a free-standing (110) film of 6 cation layers cut from rutile (P42/mnm) TiO2, 2×1 cell, bare, doped with 1 Y for Ti and 1 interstitial H per 38 Å² cell, dopants in the outermost cation layer by r2SCAN+rVV10 (remark: not checked against measurements) => mean change on doping in the bond vectors of cation layer 1, counted from the face near the dopants 0.23 Å, mean change on doping in the bond vectors of cation layer 2, counted from the face near the dopants 0.08 Å, mean change on doping in the bond vectors of cation layer 3, counted from the face near the dopants 0.04 Å, mean change on doping in the bond vectors of cation layer 4, counted from the face near the dopants 0.02 Å, mean change on doping in the bond vectors of cation layer 5, counted from the face near the dopants 0.01 Å, mean change on doping in the bond vectors of cation layer 6, counted from the face near the dopants 0.00 Å
free-standing (001) slab of monoclinic (P21/c) Hf₀.₅Zr₀.₅O₂ with 6 cation layers, Hf and Zr in alternate planes, 2×1 cell, bare, doped with 1 Ti for Hf per 53 Å² cell, dopants in the outermost cation layer at the face with the lower vacuum level before doping by r2SCAN+rVV10 (remark: not checked against measurements; includes a lasting rearrangement of the host) => mean bond-vector displacement upon doping in cation plane 1, counted from the undoped film's higher-vacuum-level face 0.01 Å, mean bond-vector displacement upon doping in cation plane 2, counted from the undoped film's higher-vacuum-level face 0.01 Å, mean bond-vector displacement upon doping in cation plane 3, counted from the undoped film's higher-vacuum-level face 0.02 Å, mean bond-vector displacement upon doping in cation plane 4, counted from the undoped film's higher-vacuum-level face 0.05 Å, mean bond-vector displacement upon doping in cation plane 5, counted from the undoped film's higher-vacuum-level face 0.18 Å, mean bond-vector displacement upon doping in cation plane 6, counted from the undoped film's higher-vacuum-level face 0.48 Å
slab model of the tetragonal HfO₂ (101) surface (P42/nmc, free-standing, 6 cation layers), In one cation layer below the outermost, 2 In-for-Hf substitution and 1 missing O per 45 Å² cell, nothing adsorbed, axes of the 3.6 × 3.6 × 5.2 Å cell by r2SCAN+rVV10 (remark: not checked against measurements; the doped film is only metastable) => mean change on doping in the bond vectors of cation layer 1, counted from the face near the dopants 0.51 Å, mean change on doping in the bond vectors of cation layer 2, counted from the face near the dopants 0.31 Å, mean change on doping in the bond vectors of cation layer 3, counted from the face near the dopants 0.11 Å, mean change on doping in the bond vectors of cation layer 4, counted from the face near the dopants 0.03 Å, mean change on doping in the bond vectors of cation layer 5, counted from the face near the dopants 0.01 Å, mean change on doping in the bond vectors of cation layer 6, counted from the face near the dopants 0.02 Å
free-standing (001) slab of antipolar orthorhombic (Pbca) Hf₀.₅Zr₀.₅O₂ with 6 cation layers, indexed on a 10.0 × 5.2 × 5.1 Å cell, Hf and Zr in alternate planes, bare, doped with 2 N for O and 1 O vacancy per 53 Å² cell, dopants in the second cation layer by r2SCAN+rVV10 (remark: not checked against measurements; includes a lasting rearrangement of the host; includes a move of the O vacancy to the surface) => mean change on doping in the bond vectors of cation layer 1, counted from the face near the dopants 0.78 Å, mean change on doping in the bond vectors of cation layer 2, counted from the face near the dopants 0.85 Å, mean change on doping in the bond vectors of cation layer 3, counted from the face near the dopants 0.37 Å, mean change on doping in the bond vectors of cation layer 4, counted from the face near the dopants 0.06 Å, mean change on doping in the bond vectors of cation layer 5, counted from the face near the dopants 0.03 Å, mean change on doping in the bond vectors of cation layer 6, counted from the face near the dopants 0.02 Å
unsupported 6-cation-layer slab model of the rutile (P42/mnm) TiO₂ (110) surface, (2×1) surface supercell, unpassivated, 1 Ba_Ti + 1 V_O per 38 Å², dopants in the top cation layer by r2SCAN+rVV10 (remark: not checked against measurements) => mean change on doping in the bond vectors of cation layer 1, counted from the face near the dopants 1.16 Å, mean change on doping in the bond vectors of cation layer 2, counted from the face near the dopants 0.16 Å, mean change on doping in the bond vectors of cation layer 3, counted from the face near the dopants 0.07 Å, mean change on doping in the bond vectors of cation layer 4, counted from the face near the dopants 0.03 Å, mean change on doping in the bond vectors of cation layer 5, counted from the face near the dopants 0.01 Å, mean change on doping in the bond vectors of cation layer 6, counted from the face near the dopants 0.01 Å